{"formula": "Ge2PbY", "sg": "Cmcm", "xc": "DFT-LDA", "E_form [eV atom⁻¹]": -0.43}
{"formula": "GeSi2", "sg": "C222_1", "xc": "the study of doping limits (r2SCAN+rVV10, against HSE06's band edges)", "VBM-referenced Fermi energy at the hole-doping limit [eV]": -0.31, "n-type Fermi-level limit below EC [eV]": -0.89, "higher of the two doping limits, each measured into the gap from its band edge [eV]": -0.31}